Calculated properties

Crystal; Space group; Case; Method; Remark; Result
Cu3 Ni1 Ti12; I4/mmm; -; GGA-PBEsol; -; "near-Fermi-level density of states (DOS, window half-width ≈ 0.4 eV) 1.038 states/eV per atom; G_Hill 54.18 GPa; VRH Young's modulus 143.1 GPa; maximum phonon frequency at Γ (simulation cell) 293.4 cm^-1; mixing enthalpy with respect to P4/mmm Ti3Cu and P4/mmm Ti3Ni 5.708 meV/atom; VRH Poisson's ratio 0.320"
Cl6 Li1 Rb2 Ti1; P-3m1; (10-10) surface, film thickness 12.1 Å; HSE; -; "nearest-neighbor distance averaged over all atoms 2.628 angstrom; extent of the slab's atomic coordinates along the surface normal 10.12 angstrom"
titanite-type CaGe2O5; C2/c; Nb substituting for Ge (6-fold site), 1 in 8; vdW-DF2; doubtful: it includes the strain energy of another functional's geometry; ΔE_sub -4.23 eV
Ni10 S1 Se3 Si2; Amm2; -; SevenNet-0 (machine-learned potential); doubtful: it includes the strain energy of another functional's geometry; E_form -0.39 eV atom⁻¹
As1 Cu3 S4; I-42m; substitutional Cr on the As site, 1 of 4 replaced; GGA-PBEsol; -; "near-Fermi-level density of states (DOS, window half-width ≈ 0.4 eV) 0.304 states/eV per atom; spin polarisation near the Fermi level 18.47 %; net spin magnetic moment per cell 0.952 μB; maximum local spin moment 1.344 μB"
iron germanium telluride; P6_3/mmc; neutral Te interstitial, 36-atom supercell; HSE06+D3(BJ); -; "net spin magnetic moment per cell 48.56 μB; maximum local spin moment 3.168 μB"
Heusler FeCo2Ge; Fm-3m; Mo substituting for Co, 1 in 16; r2SCAN+rVV10; -; "near-Fermi-level density of states (DOS, window half-width ≈ 0.4 eV) 0.238 states/eV per atom; spin polarisation near the Fermi level 51.18 %; net spin magnetic moment per cell 45 μB; maximum local spin moment 3.135 μB"
cubic double perovskite Sr2AlSbO6; -; neutral vacancy on the Sb sublattice, 40-atom supercell; GGA-PBEsol; doubtful: the moment doesn't fit the electron count, so bands are partly filled on this k-mesh; "net spin magnetic moment per cell 4.606 μB; maximum local spin moment 0.427 μB"
C3 Hf2 Ta2; C2/m; -; SCAN+rVV10; -; near-Fermi-level density of states (DOS, window half-width ≈ 0.2 eV) 0.272 states/eV per atom
Mg1 Ni2 O4; I4_1/amd; substitutional Ca on the Mg site, 1 of 4 replaced; r²SCAN; doubtful; ΔE_sub 0.00 eV
Fe2 Ga1 Ni1; I4/mmm; (100) surface, film thickness 5.2 Å; BEEF-vdW; -; magnetization M 1.33 Bohr magnetons per atom
W3VS4Se4; Cm; neutral W vacancy (site 1 of 3), 24-atom cell; HSE12s; doubtful: the cells may be in different spin or electronic states, so their differences needn't come from the stated change; near-Fermi-level density of states (DOS, window half-width ≈ 0.4 eV) 0.263 states/eV per atom
ScTl2BiSe4; P2/m; neutral Tl-on-Bi antisite, 32-atom cell, from the pure elements; PET-OMat-S (machine-learned potential); -; formation enthalpy 0.79 eV
Ca4 La1; R-3m; (11-20) surface, film thickness 5.7 Å; r²SCAN; -; surface energy σ 0.60 J/m²
TlSe-type KInS2; I4/mcm; neutral H at an interstitial site, 32-atom supercell; HSE; -; "theoretical largest gap near E_F 2.802 eV; theoretical energy separation between the highest filled and lowest empty states 0.000 eV"
Al5 Co4 Si1; C2/m; (010) surface, film thickness 7.9 Å; HSE; -; near-Fermi-level density of states (DOS, window half-width ≈ 0.2 eV) 0.462 states/eV per atom